DFT results

With DFT-PBEsol, we obtain for N on O's site in a stack of amorphous ZrO2 between TiN(001) electrodes with 5.2 more O per nm² (2.0 Å from the outermost atomic plane of the electrode at interface 1, coordinated by 1 Ti and 2 Zr, 8.6×10¹³ cm⁻²) (remark: one site in one model; only its sign was checked against measurements) a shift of the electron barrier (positive if the effective work function rises) of 0.11 eV.
Calculations on Al at N's lattice site in an m-HfO2(010) stack between TiN(001) electrodes, excess O 7.5 nm⁻² (electrode surface layer at interface 1, local coordination 5×Ti, areal concentration 9.4×10¹³ cm⁻²) with hybrid DFT (HSE06) (remark: one site in one model; the defect moves or rebonds away from this site; includes another atom's leaving its site; includes a wider rearrangement of the stack; only its sign was checked against measurements) yield a shift of the electron barrier (positive if the effective work function rises) of -0.29 eV.
With DFT-PBEsol, we obtain for the F_O substitution in the Ti3AlC(001)/amorphous HfO2/Ti3AlC(001) sandwich (1.8 Å from the outermost atomic plane of the electrode at interface 1, coordinated by 1 Al and 2 Hf, 7.2×10¹³ cm⁻²) (remark: one site in one model; includes a wider rearrangement of the stack; the oxide holds a little charge at the Fermi level; only its sign was checked against measurements) a shift of the electron barrier (positive if the effective work function rises) of -0.05 eV.
Calculations on the N_O defect in a TiN(111)/orthorhombic Hf0.5Zr0.5O2/TiN(111) capacitor (1.4 Å from the outermost atomic plane of the electrode at interface 2, coordinated by 2 Hf and 3 Ti, 6.3×10¹³ cm⁻²) with LAK (remark: one site in one model; the oxide holds a little charge at the Fermi level; only its sign was checked against measurements) yield a shift of the electron barrier (positive if the effective work function rises) of 0.04 eV.